DFT results

Sc3ZrO (Cm), (100) surface | DFT (r2SCAN) | E$_{surf}$ 1.46 J m⁻²
Ga$_8$As$_7$P (F$\bar{4}$3m), (100) facet | DFT (r2SCAN) | E$_{surf}$ 1.00 J m⁻²
Ag$_2$InGaS$_4$ (I$\bar{4}$), (101) facet | r²SCAN+rVV10 | E$_{surf}$ 0.57 J m⁻²
K$_2$Pb$_2$Te$_3$ (C2/c), (310) facet | r²SCAN+rVV10 | E$_{surf}$ 0.30 J m⁻²